Computed values

We ran PET-OMAD-S (machine-learned potential) on CaHgGeSb2 (P-6m2) (biaxially strained by -2.4% in the (0001) plane, cell otherwise fixed) and found that its energy relative to the unstrained cell is 12.82 meV/atom and its mean in-plane stress, positive in tension is -3.110 GPa.

We ran PET-OMat-S (machine-learned potential) on GeSi2P4 (P21/m) ((100)-plane biaxial strain: +1.2%) and found that its energy relative to the unstrained cell is 1.814 meV/atom and its mean in-plane stress, positive in tension is 1.126 GPa.

When Sr2HfTiO6 (Pmm2) (+3.6% [001]/[010] shear strain) is calculated with SevenNet-l3i5 (machine-learned potential), the energy relative to the unstrained cell is 3.884 meV/atom and the shear stress is 2.598 GPa.

We ran MACE-MPA-0 (machine-learned potential) on LiFe6Ga4 (R-3m) (-4.5% biaxial strain in the (0001) plane) and found that its energy relative to the unstrained cell is 56.16 meV/atom and its mean in-plane stress, positive in tension is -17.16 GPa.

When InAlBi2 (P-4m2) ((001)-plane biaxial strain: +2.4%) is calculated with DFT-PBE, the energy relative to the unstrained cell is 6.123 meV/atom and the mean in-plane stress, positive in tension is 1.080 GPa.

We ran MEAM (force field) on Co4Pd (Cmcm) (+3% strain along the [100] axis, no transverse cell relaxation) and found that its energy relative to the unstrained cell is 12.91 meV/atom and its uniaxial stress, positive in tension is 11.03 GPa.

We ran MACE-MPA-0 (machine-learned potential) on Mo2N (I41/amd) ((001)-plane biaxial strain: -1%) and found that its energy relative to the unstrained cell is 4.513 meV/atom and its mean in-plane stress, positive in tension is -6.195 GPa.

When YF3 (Pnma) (+4.5% biaxial strain in the (001) plane) is calculated with PET-OMAD-S (machine-learned potential), the energy relative to the unstrained cell is 26.79 meV/atom and the mean in-plane stress, positive in tension is 7.810 GPa.